With DFT-r2SCAN, we obtain for a Mn_Fe× center in Hf₂Mn₃Fe (R3̄m) (supercell size: 24 atoms) (remark: doubtful) a mean radial displacement of the defect's first coordination shell (positive outward) of -0.001 Å and a maximum change in position of a host atom of 0.040 Å.
Calculations on the (100) surface of Ca4Sb2N (I4/mmm) (4.7 Å film) with DFT-r2SCAN yield a surface energy σ of 0.73 J m⁻².
Calculations on a (1 0 0) slab of Nb₈Ni (I4/mmm) (d_slab = 9.6 Å) with BEEF-vdW yield a density of electronic states g(E) within roughly 0.2 eV on either side of the Fermi level of 1.244 states/eV per atom.
With DFT-HSE06, we obtain for a (001) film of SrCo₄Ge₆ (film thickness ~8 Å, plane indexed on the ordered lattice, Si replacing the outermost Ge atoms) a computed band-gap energy of 0.20 eV.